Calculated properties

Compound & Symmetry & Functional & Result \\
\hline
Na2MgSnSe4 & C2/c & r²SCAN+rVV10 & theoretical minimum direct band gap 1.15 eV \\
Sr$_{5}$(BO$_{3}$)$_{3}$Cl & C222$_{1}$ & DFT-r2SCAN & theoretical minimum direct band gap 4.69 eV \\
TlLaSe$_{2}$ & R$\bar{3}$m & r²SCAN+rVV10 & theoretical minimum direct band gap 2.52 eV \\
CsSrBi & P4/nmm & HSEsol & theoretical minimum direct band gap 1.41 eV; theoretical energy gap including spin-orbit interaction 0.95 eV; density 4.89 g/cm³; signed distance to the hull of all other phases (positive above) -56 meV atom⁻¹ \\